* Pa3AsN4 (Cmcm), temperature: 1600: PET-MAD corrected by r²SCAN, by classical dynamics mean linear thermal expansion from 300 K to 1600 K in dynamics under a potential corrected by DFT 9.0 10⁻⁶/K